{"compound": "Ti₄N₄At₃Br", "space_group": "Fmm2, no. 42", "method": "vdW-DF2", "volume per atom [A^3/atom]": 23.4}
{"compound": "Y₂OsAgC", "space_group": "P4/mmm, no. 123", "method": "rSCAN", "density of electronic states g(E) within roughly 0.2 eV on either side of the Fermi level [states/eV per atom]": 0.414}